Calculated properties

thermal Pt(CH3)2(cod)/O2/CH3OH ALD process for Pt on Pt(111), doses: 10 Pa for 2 s then 100 Pa for 10 s then 100 Pa for 10 s, with 5 s purges, cod: 1,5-cyclooctadiene
functional: a mean-field microkinetic model on r²SCAN+rVV10//rev-vdW-DF2 (worse than guessing on published processes)
remark: this model missed its lab check; depends on steps whose barriers are unknown; the precursor already loosens a ligand as it lands; the model has no sink for the precursor's carbon, so any that stays limits growth; no sign that the precursor is stable
highest temperature of the ALD window, scanned from 50 to 400 °C: 400 °C

Ru deposition on an Ru(10-15) substrate by thermal ALD with sequential exposures to Ru(2,3-dimethyl-1,3-butadiene)(CO)3 and O3, doses: 10 Pa for 2 s then 100 Pa for 10 s, with 5 s purges, dmbd: 2,3-dimethylbutadiene
functional: a mean-field microkinetic model on r²SCAN+rVV10//rev-vdW-DF2 (worse than guessing on published processes)
remark: this model missed its lab check; every site acts as a step edge in the model; the precursor already loosens a ligand as it lands; the model has no sink for the precursor's carbon, so any that stays limits growth; no sign that the precursor is stable; saturation is unsure, as dense layers rebuild the surface
highest temperature of the ALD window, scanned from 50 to 400 °C: 400 °C

thermal ALD of Rh on Rh(211) from Rh(acac)(cod), then O3, then H2, doses: 10 Pa for 2 s then 100 Pa for 10 s then 100 Pa for 10 s, with 5 s purges, acac: acetylacetonate, cod: 1,5-cyclooctadiene
functional: a mean-field microkinetic model on r²SCAN+rVV10//rev-vdW-DF2 (worse than guessing on published processes)
remark: this model missed its lab check; every site acts as a step edge in the model; the precursor already loosens a ligand as it lands; the model has no sink for the precursor's carbon, so any that stays limits growth; no sign that the precursor is stable; saturation is unsure, as dense layers rebuild the surface; the slab's lower magnetic state isn't used
highest temperature of the ALD window, scanned from 50 to 400 °C: 400 °C

Ni(111) substrate under thermal ALD of Ni (Ni(Me-amd)2 dose, then HI, then H2), doses: 10 Pa for 2 s then 100 Pa for 10 s then 100 Pa for 10 s, with 5 s purges, Me-amd: N,N'-dimethylacetamidinate
functional: a mean-field microkinetic model on r²SCAN+rVV10//rev-vdW-DF2 (worse than guessing on published processes)
remark: this model missed its lab check; the model has no sink for the precursor's carbon, so any that stays limits growth; no sign that the precursor is stable
highest temperature of the ALD window, scanned from 50 to 400 °C: 375 °C